Calculated properties

Within PBEsol+D3, a neutral missing nitrogen atom (v_N) (site 6 of 8) in ordered In0.375Ga0.625N (Pm, no. 6) (32-atom host supercell, chemical potentials taken from the elemental phases) (remark: doubtful: it includes the strain energy of another functional's geometry) is found to have a formation energy E_f of 2.91 eV.
A neutral palladium-on-tellurium antisite defect (Pd_Te) in TaPd6Te (P4/mmm, no. 123) (32-atom host supercell, chemical potentials taken from the elemental phases) was studied in MACE-MPA-0 (machine-learned potential), where its formation energy E_f equals 0.22 eV.
Within r2SCAN, a neutral missing indium atom (v_In) (site 3 of 5) in In5AlN5As (P1, no. 1) (24-atom host supercell, chemical potentials taken from the elemental phases) (remark: doubtful: a missing or small moment may come from starting with too little spin, or none) is found to have a formation energy E_f of 5.14 eV.
Within r2SCAN, a neutral Cd vacancy in ZrCd3 (Pm-3m) (32-atom cell, Cd-rich) is found to have a formation energy E_f of 1.75 eV.